Simulation summary

Q: What does PBEsol give for Hf$_{0.5}$Zr$_{0.5}$O$_2$:Si (Pca2₁, Si on 6.25% of cation sites) ((001) film at -2% biaxial strain, one quasi-random Hf15Zr15Si2O64 cell) (remark: not checked against measurements)?
A: The direction-averaged clamped-strain static permittivity is 26.2, the ε$_⊥$ (static, normal to the film plane, fixed strain) is 31.3, the average high-frequency dielectric constant ε$_∞$ is 5.25, the clamped static relative permittivity along a (long axis) is 19.8, the ε$_{22}$(0), electronic plus ionic, at fixed strain is 27.4 and the ε$_{cc}$(0) at fixed strain, c being the polar axis is 31.3.

Q: What does LDA give for Hf$_{0.5}$Zr$_{0.5}$O$_2$ in the tetragonal P42/nmc structure with Gd replacing 6.25% of the cations, charge-balanced by vacancies on 1.56% of the O sites (clamped to the polar phase's (001) plane at +1% biaxial strain, in its own lowest orientation, one quasi-random Hf15Zr15Gd2O63 cell) (remark: the same calculation in r2SCAN+rVV10 missed its lab check; the tetragonal cell is distorted, and is tetragonal only on average)?
A: The direction-averaged clamped-strain static permittivity is 31.6, the out-of-plane static permittivity at fixed strain, fourfold axis in plane is 36.4, the smallest eigenvalue of the static ε$_r$ tensor at zero strain change is 21.8, the intermediate principal value of the clamped static dielectric tensor is 36.0 and the maximum principal static dielectric constant, strain-clamped is 37.0.

Q: What does r²SCAN+rVV10 give for Mg-doped m-Hf$_{0.5}$Zr$_{0.5}$O$_2$ (P21/c), 3.12 cat% Mg, with 1.56% compensating O vacancies (clamped to the polar phase's (001) plane at +1% biaxial strain, in its own lowest orientation, one quasi-random Zr16Hf15MgO63 cell) (remark: not checked against measurements)?
A: The direction-averaged clamped-strain static permittivity is 18.8, the static permittivity normal to the film at fixed strain, with its long axis along the film's normal and its twofold axis in the film's plane is 15.7, the average high-frequency dielectric constant ε$_∞$ is 4.69, the smallest eigenvalue of the static ε$_r$ tensor at zero strain change is 15.4, the intermediate principal value of the clamped static dielectric tensor is 20.4 and the maximum principal static dielectric constant, strain-clamped is 20.7.

Task: estimate the r²SCAN+rVV10 result for polar orthorhombic (Pca21) HfO2 with Dy on 12.5% of the cation sites and compensating vacancies on 3.12% of the O sites (stress-free, one quasi-random Hf28Dy4O62 cell).
Answer: direction-averaged clamped-strain static permittivity 22.0, clamped static relative permittivity along a (long axis) 19.2, ε$_{22}$(0), electronic plus ionic, at fixed strain 22.1 and ε$_{cc}$(0) at fixed strain, c being the polar axis 24.7

Task: estimate the r²SCAN+rVV10 result for polar orthorhombic ZrO$_2$ whose cation sites are 3.12% Al and 3.12% Gd, with 1.56% of the O sites vacant to compensate (stress-free, one quasi-random Zr30AlGdO63 cell).
Answer: direction-averaged clamped-strain static permittivity 25.5, clamped static relative permittivity along a (long axis) 20.6, ε$_{22}$(0), electronic plus ionic, at fixed strain 26.9 and ε$_{cc}$(0) at fixed strain, c being the polar axis 28.9

Task: estimate the LDA result for perovskite CaTiO3 with 1 Al for Ti and 1 Ta for Ti in 8 formula units (lowest arrangement found, stress-free, space group P-1, pseudocubic axes a ≤ b ≤ c, single domain at 0 K and fixed strain) (remark: the same calculation in r2SCAN+rVV10 missed its lab check; functionals disagree over twofold along one direction; r2SCAN+rVV10 overestimates undoped CaTiO3's permittivity).
Answer: ⟨ε$_s$⟩ 110, static k-value in the a direction 99.5, static permittivity in the b direction 114 and static permittivity parallel to the c axis 116

Q: What does r²SCAN+rVV10 with PBEsol's Born charges and ε∞ give for anatase TiO$_2$ co-doped with 1 Zn and 2 Ta on Ti sites per 8 formula units (lowest arrangement found, stress-free, space group Cm, the ideal anatase cell's axes a ≤ b, single domain at 0 K and fixed strain) (remark: this method missed its lab check)?
A: The ⟨ε$_s$⟩ is 53.6, the static k-value in the a direction is 74.5, the static permittivity in the b direction is 64.2 and the static permittivity parallel to the c axis is 22.0.

Task: estimate the r²SCAN+rVV10 with PBEsol's Born charges and ε∞ result for a rutile-type TiO$_2$–SnO$_2$ superlattice with (100) interfaces (3 and 3 cation planes in turn, stress-free, space group P2, the ideal rutile cell's axes, single domain at 0 K and fixed strain) (remark: this method missed its lab check; the cell is polar, so this may be a frozen ferroelectric's response; undoped rutile TiO2 comes out much too soft).
Answer: ⟨ε$_s$⟩ 35.1, ε$_⊥$(ω = 0) normal to the layers 20.9, static k-value in the a direction 20.9, static permittivity in the b direction 38.3 and static permittivity parallel to the c axis 46.2

Q: What does PBEsol give for tetragonal (P42/nmc) Hf0.5Zr0.5O2 with Sn on 37.5% of the cation sites (stress-free, one quasi-random Sn12Hf10Zr10O64 cell) (remark: the same calculation in r2SCAN+rVV10 missed its lab check; the cell is held, and may deform if free; linear only in small fields)?
A: The direction-averaged clamped-strain static permittivity is 55.1, the smallest eigenvalue of the static ε$_r$ tensor at zero strain change is 16.7, the intermediate principal value of the clamped static dielectric tensor is 56.5 and the maximum principal static dielectric constant, strain-clamped is 92.1.

Q: What does LDA give for HfO$_2$:Si (Pca2₁, Si on 9.38% of cation sites) (stress-free, one quasi-random Hf29Si3O64 cell)?
A: The direction-averaged clamped-strain static permittivity is 27.3, the clamped static relative permittivity along a (long axis) is 19.2, the ε$_{22}$(0), electronic plus ionic, at fixed strain is 30.9 and the ε$_{cc}$(0) at fixed strain, c being the polar axis is 31.9.

Q: What does LDA give for monoclinic (P21/c) ZrO2 with Mg on 3.12% of the cation sites and compensating vacancies on 1.56% of the O sites (clamped to the polar phase's (111) plane at +1% biaxial strain, in its own lowest orientation, one quasi-random Zr31MgO63 cell) (remark: not checked against measurements; the monoclinic phase is strongly distorted)?
A: The direction-averaged clamped-strain static permittivity is 21.1, the static ε$_{zz}$ at fixed strain, z along the film normal, the long axis at about 55° and the twofold axis at about 55° to z, and z within the obtuse angle is 21.4, the average high-frequency dielectric constant ε$_∞$ is 5.41, the smallest eigenvalue of the static ε$_r$ tensor at zero strain change is 20.0, the intermediate principal value of the clamped static dielectric tensor is 21.2 and the maximum principal static dielectric constant, strain-clamped is 22.0.

Q: What does PBEsol give for (Y, Ta) co-doped monoclinic Hf$_{0.5}$Zr$_{0.5}$O$_2$ (P21/c) with 6.25% Y and 6.25% Ta on the cation sites (clamped to the polar phase's (001) plane at +2% biaxial strain, in its own lowest orientation, one quasi-random Hf14Zr14Y2Ta2O64 cell) (remark: not checked against measurements)?
A: The direction-averaged clamped-strain static permittivity is 19.8, the static out-of-plane κ at fixed strain, long and twofold axes in the film plane is 22.7, the average high-frequency dielectric constant ε$_∞$ is 5.12, the smallest eigenvalue of the static ε$_r$ tensor at zero strain change is 16.5, the intermediate principal value of the clamped static dielectric tensor is 20.1 and the maximum principal static dielectric constant, strain-clamped is 22.7.

Q: What does LDA give for undoped tetragonal HfO$_2$ (P42/nmc) with charge-uncompensated vacancies on 1.56% of O sites (clamped to the polar phase's (001) plane at 0% biaxial strain, in its own lowest orientation, Hf32O63 cell) (remark: the same calculation in r2SCAN+rVV10 missed its lab check; functionals disagree widely)?
A: The direction-averaged clamped-strain static permittivity is 68.8, the out-of-plane static permittivity at fixed strain, fourfold axis in plane is 95.8, the smallest eigenvalue of the static ε$_r$ tensor at zero strain change is 17.8, the intermediate principal value of the clamped static dielectric tensor is 89.5 and the maximum principal static dielectric constant, strain-clamped is 99.0.

Task: estimate the HSE06 result for polar orthorhombic (Pca21) ZrO2 with Sr on 6.25% of the cation sites and compensating vacancies on 3.12% of the O sites, with the dopants filling adjacent cation planes in turn, normal to the polar phase's b axis (stress-free, Zr30Sr2O62 cell).
Answer: direction-averaged clamped-strain static permittivity 25.8, clamped static relative permittivity along a (long axis) 23.8, ε$_{22}$(0), electronic plus ionic, at fixed strain 26.0 and ε$_{cc}$(0) at fixed strain, c being the polar axis 27.7

Task: estimate the PBEsol result for ZrO$_2$:Ce (Pca2₁, Ce on 6.25% of cation sites) ((001) film at -3% biaxial strain, one quasi-random Zr30Ce2O64 cell) (remark: not checked against measurements).
Answer: direction-averaged clamped-strain static permittivity 25.5, ε$_⊥$ (static, normal to the film plane, fixed strain) 28.9, average high-frequency dielectric constant ε$_∞$ 5.69, clamped static relative permittivity along a (long axis) 21.6, ε$_{22}$(0), electronic plus ionic, at fixed strain 26.2 and ε$_{cc}$(0) at fixed strain, c being the polar axis 28.9

Q: What does LDA give for Si/Ti co-doped tetragonal HfO$_2$ (P42/nmc) with 3.12% Si and 3.12% Ti on the cation sites (stress-free, one quasi-random Hf30SiTiO64 cell) (remark: the same calculation in r2SCAN+rVV10 missed its lab check; the tetragonal cell is distorted, and is tetragonal only on average)?
A: The direction-averaged clamped-strain static permittivity is 34.8, the smallest eigenvalue of the static ε$_r$ tensor at zero strain change is 20.7, the intermediate principal value of the clamped static dielectric tensor is 38.6 and the maximum principal static dielectric constant, strain-clamped is 45.2.

Task: estimate the r²SCAN result for ZrO$_2$ in the monoclinic P21/c structure, Si content 3.12% of cation sites, uncompensated oxygen-vacancy content 3.12% of oxygen sites (stress-free, one quasi-random Zr31SiO62 cell) (remark: not checked against measurements).
Answer: direction-averaged clamped-strain static permittivity 20.5, average high-frequency dielectric constant ε$_∞$ 5.25, smallest eigenvalue of the static ε$_r$ tensor at zero strain change 17.4, intermediate principal value of the clamped static dielectric tensor 20.5 and maximum principal static dielectric constant, strain-clamped 23.7

Task: estimate the PBEsol result for baddeleyite-type (P21/c) ZrO$_2$ with 3.12% of O sites left empty and no charge compensation of the vacancies (clamped to the polar phase's (111) plane at 0% biaxial strain, in its own lowest orientation, Zr32O62 cell) (remark: not checked against measurements; the monoclinic phase is strongly distorted).
Answer: direction-averaged clamped-strain static permittivity 27.9, static permittivity normal to the film at fixed strain, with its long axis at about 55° to the film's normal, its twofold axis at about 55° to the film's normal and the normal within its acute angle 24.0, average high-frequency dielectric constant ε$_∞$ 6.03, smallest eigenvalue of the static ε$_r$ tensor at zero strain change 18.4, intermediate principal value of the clamped static dielectric tensor 26.0 and maximum principal static dielectric constant, strain-clamped 39.3

Q: What does PBEsol give for a rutile-type TiO$_2$–SiO$_2$ superlattice with (101) interfaces (2 and 1 cation planes in turn, stress-free, space group P21/c, the ideal rutile cell's axes, single domain at 0 K and fixed strain) (remark: the same calculation in r2SCAN+rVV10 missed its lab check; undoped rutile TiO2 comes out much too soft)?
A: The ⟨ε$_s$⟩ is 39.4, the ε$_⊥$(ω = 0) normal to the layers is 39.3, the static k-value in the a direction is 34.0, the static permittivity in the b direction is 47.9 and the static permittivity parallel to the c axis is 36.3.

Task: estimate the r²SCAN+rVV10 result for tetragonal (P42/nmc) ZrO2 (clamped to the polar phase's (111) plane at -2% biaxial strain, in its own lowest orientation) (remark: this method missed its lab check).
Answer: direction-averaged clamped-strain static permittivity 47.5, static permittivity normal to the film at fixed strain, with its fourfold axis at about 55° to the film's normal 66.5, smallest eigenvalue of the static ε$_r$ tensor at zero strain change 17.9, intermediate principal value of the clamped static dielectric tensor 39.2 and maximum principal static dielectric constant, strain-clamped 85.3

Task: estimate the PBEsol result for Ruddlesden-Popper Sr2TiO4 with 2 La for Sr and 2 Na for Sr in 4 formula units (lowest arrangement found, stress-free, space group Cmm2, the ideal Ruddlesden-Popper cell's axes a ≤ b, single domain at 0 K and fixed strain) (remark: the same calculation in r2SCAN+rVV10 missed its lab check).
Answer: ⟨ε$_s$⟩ 39.2, static k-value in the a direction 50.7, static permittivity in the b direction 49.1 and static permittivity parallel to the c axis 17.9

Task: estimate the r²SCAN result for tetragonal HfO$_2$:Ti (P42/nmc, Ti at 12.5% of cations) (clamped to the polar phase's (111) plane at 0% biaxial strain, in its own lowest orientation, one quasi-random Hf28Ti4O64 cell) (remark: the same calculation in r2SCAN+rVV10 missed its lab check; the tetragonal cell is distorted, and is tetragonal only on average).
Answer: direction-averaged clamped-strain static permittivity 31.7, static permittivity normal to the film at fixed strain, with its fourfold axis at about 55° to the film's normal 31.4, smallest eigenvalue of the static ε$_r$ tensor at zero strain change 18.7, intermediate principal value of the clamped static dielectric tensor 37.1 and maximum principal static dielectric constant, strain-clamped 39.2

Task: estimate the r²SCAN result for ZrO$_2$:La (Pca2₁, 6.25% cation-site substitution, 1.56% of O sites vacant for charge balance) ((001) film at +2% biaxial strain, one quasi-random Zr30La2O63 cell) (remark: not checked against measurements).
Answer: direction-averaged clamped-strain static permittivity 30.1, ε$_⊥$ (static, normal to the film plane, fixed strain) 32.4, average high-frequency dielectric constant ε$_∞$ 4.95, clamped static relative permittivity along a (long axis) 23.8, ε$_{22}$(0), electronic plus ionic, at fixed strain 34.1 and ε$_{cc}$(0) at fixed strain, c being the polar axis 32.4

Q: What does LDA give for polar orthorhombic (Pca21) HfO2 with La on 6.25% of the cation sites, Ce on 3.12% of the cation sites and compensating vacancies on 1.56% of the O sites (stress-free, one quasi-random Hf29La2CeO63 cell)?
A: The direction-averaged clamped-strain static permittivity is 22.9, the clamped static relative permittivity along a (long axis) is 20.4, the ε$_{22}$(0), electronic plus ionic, at fixed strain is 24.5 and the ε$_{cc}$(0) at fixed strain, c being the polar axis is 23.8.